PBEsol run on Fe2AlB2 (iron aluminum boride) (space group P4/mbm), (101) facet, 8.8 Å film finished: ⟨dNN⟩ = 1.969 Å, slab thickness between the outermost nuclei = 8.041 Å, minimum nearest-neighbour distance = 1.737 Å
HSE06 run on Mn4RhCo3 intermetallic (space group I4/mmm), (100) facet, 10.1 Å film (remark: doubtful: it includes the strain energy of another functional's geometry) finished: specific surface energy = 1.2 J/m^2
PBEsol run on CaZnS2 (calcium zinc sulfide) (space group Pmmn) finished: electron effective mass m* = 0.48 m_0
mTASK run on Cd4BeSe2S3 (space group C2) finished: hole effective mass (harmonic mean over directions) = 0.449 m_0
rev-vdW-DF2 run on ordered TiVGe0.5Si0.5 (space group P4mm), substitutional Zr on the vanadium site (Zr_V), 1 in 8 finished: near-Fermi-level density of states (DOS, window half-width ≈ 0.4 eV) = 0.661 states/eV per atom
TM run on SrCaPtAl intermetallic (space group R3m), (11-20) facet, 6.5 Å film (remark: doubtful: it includes the strain energy of another functional's geometry) finished: specific surface energy = 0.9 J/m^2
PBEsol+D3 run on ordered Ga0.2Al0.8P0.8As0.2 (010) (space group Cm), 3.9 Å film finished: E_vac − E_CBM = 3.8 eV
HSE06 run on AgTl2CrCl6 (silver thallium chromium chloride) (space group C2/m), (010) facet, 6.9 Å film finished: maximum spin magnetic moment on a single atom = 2.832 μ_B